crystal, symmetry, case, theory, result
TlAsO3, P-31c, -, r2SCAN+SOC, valence spin splitting 0.00 meV; valence spin splitting coefficient α 0.00 eV Å; conduction spin splitting 0.00 meV; conduction spin splitting coefficient α 0.00 eV Å
Pd6AuSn, P4/mmm, -, DFT-r2SCAN, reflectance (450 nm) 54 %; reflectance (550 nm) 59 %; reflectance (633 nm) 60 %; reflectance (650 nm) 61 %
CaTiO3, P21/c, -, DFT-r2SCAN, hole mass (at 5° from the normal to the bc plane) 3.4 m_e; hole mass (along b) 5.5 m_e; hole mass (at 5° from c) 7.8 m_e
La5Co6, Cmmm, -, DFT-r2SCAN, calculated band gap 0.00 eV
Sb2XeF16, P-1, antimony-121 Mössbauer spectra, r2SCAN+rVV10, mean isomer shift against InSb 9.69 mm/s
Cs2GeF6, Fm-3m, -, DFT-r2SCAN, formation energy -3.02 eV/atom
Fe2CrTi3(PO4)6, P1, -, r2SCAN+U, site moments (Cr) -2.40 μB
Ra2AcNbO6, C2/m, -, DFT-r2SCAN, electron mass (along b) 0.56 m_e; electron mass (at 8° from c) 0.61 m_e; electron mass (at 8° from the normal to the bc plane) 2.6 m_e
SrPtGa2Si, Imm2, -, DFT-r2SCAN, reflectance (450 nm) 55 %; reflectance (550 nm) 54 %; reflectance (633 nm) 48 %; reflectance (650 nm) 49 %
BaY2TiN4, Cmcm, -, DFT-r2SCAN, elastic constant (C11) 244 GPa; elastic constant (C12) 71.8 GPa; elastic constant (C13) 81.9 GPa; elastic constant (C22) 254 GPa; elastic constant (C23) 64.9 GPa; elastic constant (C33) 246 GPa
BaIn4Sn2, Cmmm, tin-119 Mössbauer spectra, DFT-r2SCAN, isomer shift against CaSnO3 or SnO2 (Sn) 2.33 mm/s; quadrupole splitting (Sn) -0.48 mm/s; field gradient Vzz (Sn) 5.48 ×10²¹ V/m²; field gradient's asymmetry (Sn) 0.59
CsCd4Sb3, P4/mmm, -, r2SCAN+rVV10, mean Bader basin volume (Cs) 40.0 Å³; mean Bader basin volume (Cd) 23.9 Å³; mean Bader basin volume (Sb) 39.4 Å³
La2Ir4AuSn3, P-4m2, -, DFT-r2SCAN, nearest neighbours (Ir–Sn) 2.59 Å; nearest neighbours (Ir–Au) 2.71 Å; nearest neighbours (La–Ir) 3.30 Å
ScTi2SnN, P4/mmm, -, DFT-r2SCAN, "sizes of spin moments (with spin-orbit coupling, Ti) 0.42 μB"
Ba2Cu3P4, Ibam, -, DFT-r2SCAN, unscreened plasma energy of free electrons 2.86 eV; least unscreened plasma energy over polarisations 2.31 eV; lowest plasmon 12.92 eV; sunlight absorbed by an opaque piece 63 %; daylight through a 10 nm film 33 %; width of hyperbolic range 0.00 eV
AgAuSe, Cmcm, -, DFT-r2SCAN, shear modulus 10.7 GPa; Young's modulus 29.1 GPa; Poisson ratio 0.36; density 8.92 g/cm³; hydrostatic bulk modulus 31.1 GPa; universal anisotropy index 0.91